Computed values

Compound; Symmetry; Theory; Result
Ca₂PtGa₆; P3̄m1, trigonal; DFT-r2SCAN; "small-sphere absorption in water over the 400–700 nm range 15 μm²/μm³; small-sphere absorption in water over the 700–1350 nm range 3.5 μm²/μm³"
Au2NbAl; P4/mmm; DFT-r2SCAN; "principal component of the electric field gradient at the niobium site 6.00 ×10²¹ V/m²; EFG asymmetry parameter η at the Nb site 0.00; magnitude of the Nb quadrupole coupling constant 46.4 MHz; highest zero-field quadrupole resonance frequency of the Nb nuclei 7.73 MHz; principal component of the electric field gradient at the aluminum site -0.31 ×10²¹ V/m²; EFG asymmetry parameter η at the Al site 0.00"
Li₂NiZrO₄; I4̄m2, tetragonal; r2SCAN+U; formation energy from the elements -2.57 eV per atom
RbGeI3; Pnma; DFT-HSE06; calculated energy gap 2.73 eV